| Crystal | Case | Functional | Remark | Solute segregation energy, referenced to a substitutional site in bulk Ru (negative values favour segregation) [eV] |
|---|---|---|---|---|
| Pd at the (10-11)[1-210] symmetric tilt grain boundary of hcp Ru | substituting on the most compressed Ru site, one solute atom per 0.66 nm² | r2SCAN | this method missed its lab check | -0.09 |